Calculated properties

Crystal	Case	Functional	Distance from the C atom to its nearest neighbour, Zn (charge -1) [Å]	Distance from the C atom to its nearest neighbour, Zn (charge -2) [Å]
TeZn	interstitial C atom	r2SCAN+rVV10	1.91	1.95